Formula	Case	Theory	∠(Cl–Ge–P)_max [degrees]
gaseous GeCl4(PMe3)	name: tetrachloro(trimethylphosphine)germanium	ωB97X-D3(BJ)	180